## As_2O≡Ga• centre near the interface of Al2O3 on Ga-terminated GaAs(001), 0.5 Å into the GaAs from interface 2, the lower cation-terminated (001) face of GaAs against Al2O3, total charge 0, reaction: Ga• + NH3 → Ga-NH2 + H
RPBE results
remark: one path at one site in one model; the released atom ends up bonded, not free; not checked against measurements
energy of the transition state with respect to the neutral dangling bond plus free NH3: 2.07 eV
EFS relative to neutral DB + NH3(g): 1.79 eV